Simulation summary

ordered Cd0.5Zn0.25Hg0.25S0.5Se0.5 (Pm, no. 6), 1 + 1 superlattice; DFT-PBE; mean Hg–neighbor distance (4 nearest neighbors) 2.640 angstrom; mean Zn–neighbor distance (4 nearest neighbors) 2.464 angstrom